Within DFT-r2SCAN, an O atom (bonded to 1 In and 2 Ga; 2.98 Å from the defect) at an O vacancy holding one H (charge -1; as H on metal; the missing O was bonded to 1 Ga and 2 Zn; nearest metals Ga at 1.8 Å, Zn at 2.3 Å, Zn at 2.7 Å, In at 3.1 Å and Ga at 3.8 Å) in low-density amorphous structure of InGaZnO<sub>4</sub> at 4.75 grams per cubic centimetre (remark: such values missed their lab check; a learned potential made the glass; metals trap two of the electrons, and in HSE06 such forms are almost never as stable as charge +1) is found to have a ¹⁷O quadrupolar coupling constant C_Q of 4.23 MHz and a η (EFG) of 0.70.